Calculated properties

- LiScTe2 [R3m], (11-20) surface, 6.9 Å film: PBEsol surface energy 0.41 J/m2